DFT results

Calculations on TiFe3O6 [P1, no. 1] with r2SCAN+U yield a stiffness coefficient c45 of -1.4 GPa, a stiffness coefficient c46 of -2.2 GPa and a stiffness coefficient c56 of 9.3 GPa.

Calculations on CuSe2O4As2F12 [C2, no. 5] with r2SCAN yield a stiffness coefficient c44 of 9.1 GPa, a stiffness coefficient c55 of 13.6 GPa, a stiffness coefficient c66 of 9.3 GPa, a stiffness coefficient c15 of -1.8 GPa, a stiffness coefficient c25 of 1.7 GPa and a stiffness coefficient c35 of 0.4 GPa.

Calculations on V3Mo3Ge2 [R32] with r2SCAN yield a stiffness coefficient c11 of 392 GPa, a stiffness coefficient c12 of 143 GPa, a stiffness coefficient c13 of 152 GPa, a stiffness coefficient c33 of 382 GPa, a stiffness coefficient c44 of 137 GPa and a stiffness coefficient c14 of 17.4 GPa.

With r2SCAN+rVV10, we obtain for C8H8K2O8Zn [C2/c, no. 15] a stiffness coefficient c46 of -3.8 GPa.

With r2SCAN, we obtain for CuGe2As3 [Imm2, no. 44] a stiffness coefficient c44 of 54.1 GPa, a stiffness coefficient c55 of 52.6 GPa and a stiffness coefficient c66 of 29.6 GPa.

Calculations on Sc2TiIr3 [Cmmm] with r2SCAN (remark: elastically unstable) yield a stiffness coefficient c11 of 318 GPa, a stiffness coefficient c12 of 131 GPa, a stiffness coefficient c13 of 118 GPa, a stiffness coefficient c22 of 270 GPa, a stiffness coefficient c23 of 129 GPa and a stiffness coefficient c33 of 339 GPa.

Calculations on Ag2BaSiTe2S2 [C2, no. 5] with r2SCAN+rVV10 yield a stiffness coefficient c11 of 67.2 GPa, a stiffness coefficient c12 of 27.7 GPa, a stiffness coefficient c13 of 33.0 GPa, a stiffness coefficient c22 of 45.9 GPa, a stiffness coefficient c23 of 38.2 GPa and a stiffness coefficient c33 of 66.5 GPa.

Calculations on Al4Rh2LaSr [Amm2, no. 38] with r2SCAN yield a stiffness coefficient c44 of 27.3 GPa, a stiffness coefficient c55 of 38.0 GPa and a stiffness coefficient c66 of 66.8 GPa.

With r2SCAN, we obtain for NbRhAu [I4mm] a stiffness coefficient c11 of 254 GPa, a stiffness coefficient c12 of 239 GPa, a stiffness coefficient c13 of 148 GPa, a stiffness coefficient c33 of 309 GPa, a stiffness coefficient c44 of 66.9 GPa and a stiffness coefficient c66 of 130 GPa.

Calculations on WLuO4Cl [P-1, no. 2] with r2SCAN yield a stiffness coefficient c45 of 6.8 GPa, a stiffness coefficient c46 of 2.6 GPa and a stiffness coefficient c56 of -9.0 GPa.

Calculations on Pt2La3 [R-3, no. 148] with r2SCAN yield a stiffness coefficient c11 of 78.2 GPa, a stiffness coefficient c12 of 55.1 GPa, a stiffness coefficient c13 of 55.5 GPa, a stiffness coefficient c33 of 85.6 GPa, a stiffness coefficient c44 of 13.3 GPa and a stiffness coefficient c14 of -2.6 GPa.

With r2SCAN+rVV10, we obtain for C10H14MnO9 [P-1, no. 2] a stiffness coefficient c45 of 2.5 GPa, a stiffness coefficient c46 of -1.9 GPa and a stiffness coefficient c56 of -2.6 GPa.